formula, symmetry, system, theory, remark, mean outward shift of the defect site's first shell of neighbours [Å], largest shift of a host atom [Å]
Mg2Zn3Se3Te2, Cm, "neutral Te antisite on the Se site (Te_{Se}) (site 3 of 3), 30-atom cell", r2SCAN, -, 0.159, 0.190
MgYIr4, F-43m, "neutral Ir antisite on the Mg site (Ir_{Mg}), 24-atom cell", r2SCAN, -, -0.054, 0.203
MgPd2Ga, Fm-3m, "neutral Pd antisite on the Mg site (Pd_{Mg}), 32-atom cell", r2SCAN, -, 0.047, 0.060
Mg5Au4Ge, P4/mmm, "neutral Mg vacancy (V_{Mg}) (site 2 of 3), 40-atom cell", r2SCAN, -, -0.159, 0.309
Y5Sc3As8, R-3m, "neutral Y vacancy (V_{Y}) (site 2 of 3), 32-atom cell", r2SCAN, -, -0.030, 0.065
MgYSc2Cu4, R-3m, "neutral Y antisite on the Mg site (Y_{Mg}), 32-atom cell", PBEsol, -, 0.070, 0.139
LaNiAgSi2, P4/nmm, "neutral Ni vacancy (V_{Ni}), 30-atom cell", r2SCAN, -, 0.199, 0.245
Ta2Mo, P-3m1, "neutral Ta-on-Mo antisite, 36-atom cell", r2SCAN, -, 0.043, 0.057
Na2H4AlO4Cl, P4/nmm, "neutral Al vacancy (V_{Al}), 48-atom cell", PBEsol, -, -0.221, 2.144
Ga7P4AsSb2, Cm, "neutral As-on-Sb antisite (site 2 of 2), 28-atom cell", r2SCAN, -, -0.126, 0.150
In2Ga6AsSb7, Cm, "neutral Ga vacancy (V_{Ga}) (site 5 of 6), 48-atom cell", r2SCAN, -, -0.216, 0.257
YIrZn, P31m, "neutral Y antisite on the Ir site (Y_{Ir}) (next to 3 Y and 6 Zn), 27-atom cell", r2SCAN, -, 0.203, 0.426
NbW3S5Se3, P3m1, "neutral S vacancy (V_{S}) (site 2 of 5), 36-atom cell", r2SCAN+D3(BJ), -, -0.020, 0.060
tavorite-type LiFeSO4F, -, "neutral Li vacancy (V_{Li}), 32-atom cell", r2SCAN, -, 0.129, 0.193
Hf4SSe7, P3m1, "neutral Se vacancy (site 4 of 7), 36-atom cell", r2SCAN+D3(BJ), -, 0.336, 0.358
TiFe6Sn6, P6/mmm, "neutral Sn vacancy (V_{Sn}) (site 1 of 3), 39-atom cell", r2SCAN, not the ground state, 0.013, 0.293
NiCu, P63/mmc, "neutral Ni vacancy (V_{Ni}), 36-atom cell", r2SCAN, -, -0.012, 0.034
MnAu2, Pnma, "neutral Au vacancy (V_{Au}) (site 2 of 2), 24-atom cell", r2SCAN, -, -0.053, 0.131
VTa2NbC4, I-4m2, "neutral vanadium antisite on the Ta site (site 1 of 2), 32-atom cell", r2SCAN, -, -0.032, 0.157
HfRhPdSn, F-43m, "neutral Sn antisite on the Rh site (Sn_{Rh}), 32-atom cell", r2SCAN, -, 0.160, 0.421
Al7As3Sb4, R3m, "neutral Sb antisite on the As site (Sb_{As}) (site 2 of 3), 42-atom cell", r2SCAN, -, 0.138, 0.141
SrLaPSe, R3m, "neutral Sr-on-La antisite, 28-atom cell", r2SCAN, -, 0.073, 0.090
Sr2Ir4AlGe3, P-4m2, "neutral Ge vacancy (V_{Ge}) (4-fold site), 30-atom cell", r2SCAN, -, 0.121, 0.128
BaCa2Br6, P-31m, "neutral Br vacancy (V_{Br}), 27-atom cell", HSE06, -, -0.131, 0.231